DFT results

We ran transition-state theory on optB88-vdW//r²SCAN+rVV10 (no better than guessing on published processes) on the initial uptake of Mo(CO)6 after the inhibitor pivalic acid (100 Pa; a full layer wherever it stays) on clean Mo(110) vs. a-Si3N4 bearing 4.3 NH2/nm² and 4.3 NH/nm² (precursor pressure at the surface 10 Pa) (remark: r2SCAN+rVV10 missed its lab check on sticking probabilities; first steps on ideal surfaces, not a film's selectivity; one patch of a glass that a learned potential made; the limits are for a further step that takes 1 s or no time; the slab has a lower form; this approach missed its lab check on selectivity; uptake on Mo(110) is rough; uptake on Si3N4 is rough) and found that its minimum log10 ratio of the uptake rate on Mo(110) to that on Si3N4 at 150 °C is -6.2 and its upper limit of log10 of the uptake rate on Mo(110) over that on Si3N4 at 150 °C is 3.8.